Computed values

HSE06 hybrid DFT gives MoTi3V2 (Cmmm, orthorhombic) (remark: not the ground state; doubtful: the cell and its end members may not have kept one structure) a mixing enthalpy with respect to Cmmm V5Mo and Cmmm Ti5Mo of 114.5 meV per atom.
DFT-LDA predicts that MoTiV4 (Cmmm, orthorhombic) (remark: doubtful: it includes the strain energy of another functional's geometry) has a mixing enthalpy with respect to Cmmm V5Mo and Cmmm Ti5Mo of 16.19 meV per atom.